According to DFT-r2SCAN, a Zn_Si center in β-Si3N4 (most stable configuration of each charge state) (remark: the supercell may bias an open shell's anisotropy; not checked against measurements) has a dE_f/dε for biaxial strain in the (001) plane, tension positive, q = 0 of -236 meV/%, a rate of change of the formation energy with uniaxial-stress tensile strain along [100], q = 0, lowest value over orientations of -113 meV/% and a maximum ∂E_form/∂ε over orientations, uniaxial tension along [100] with lateral relaxation, charge state 0 of -30 meV/%. According to HSEsol, a vacancy of Ga next to a vacancy of O in InGaZnO4 [P2/m] (with its cations ordered, in its lowest form at each charge) (remark: the supercell may bias an open shell's anisotropy; not checked against measurements) has a dE_f/dε for biaxial strain in the (001) plane, tension positive, q = 0 of -103 meV/% and a strain derivative of the defect formation energy under uniaxial tension along [100], charge state 0 of -19 meV/%. At the DD-r²SCAN level, a Co_i center in α-Al2O3 [R-3c] (most stable configuration of each charge state) (remark: the supercell may bias an open shell's anisotropy; not checked against measurements) shows a biaxial strain coefficient of the formation energy ((001) plane, tensile strain positive) in charge state +2, Fermi energy at the valence-band maximum of 1 meV/% and a dE_f/dε (uniaxial stress ∥ [100], tensile ε > 0, q = +2, E_F = E_VBM) of 0 meV/%. At the DFT-r2SCAN level, Mg on Hf's site next to interstitial Cu in monoclinic HfO2 [P21/c] (in its lowest form at each charge) (remark: the supercell may bias an open shell's anisotropy; not checked against measurements) shows a dE_f/dε for biaxial strain in the (001) plane, tension positive, q = 0 of -70 meV/% and a strain derivative of the defect formation energy under uniaxial tension along [100], charge state 0 of -69 meV/%. According to DFT-HSE06, a N_i center in low quartz (SiO2) (most stable configuration of each charge state) (remark: the supercell may bias an open shell's anisotropy; not checked against measurements) has a dE_f/dε for biaxial strain in the (001) plane, tension positive, q = 0 of -43 meV/%, a rate of change of the formation energy with uniaxial-stress tensile strain along [100], q = 0, lowest value over orientations of -35 meV/% and a maximum ∂E_form/∂ε over orientations, uniaxial tension along [100] with lateral relaxation, charge state 0 of -5 meV/%. At the DD-r²SCAN level, Ni on Ga's site in beta-Ga2O3 [C2/m] (in its lowest form at each charge) (remark: the supercell may bias an open shell's anisotropy; not checked against measurements) shows a biaxial strain coefficient of the formation energy ((001) plane, tensile strain positive) in charge state -1, Fermi energy at the valence-band maximum of -57 meV/% and a dE_f/dε (uniaxial stress ∥ [100], tensile ε > 0, q = -1, E_F = E_VBM) of -12 meV/%. According to DFT-HSE06, B on Mg's site in MgO [Fm-3m] (in its lowest form at each charge) (remark: the supercell may bias an open shell's anisotropy; not checked against measurements) has a dE_f/dε for biaxial strain in the (001) plane, tension positive, q = 0 of -37 meV/%, a rate of change of the formation energy with uniaxial-stress tensile strain along [110], q = 0, lowest value over orientations of -49 meV/% and a maximum ∂E_form/∂ε over orientations, uniaxial tension along [110] with lateral relaxation, charge state 0 of 14 meV/%.